formula, symmetry, method, Cm–Br nearest-neighbor distance [Å], d_NN(Ga–Cm) [Å]
GaCm3Br3, Pm-3m, r2SCAN+rVV10, 2.94, 2.94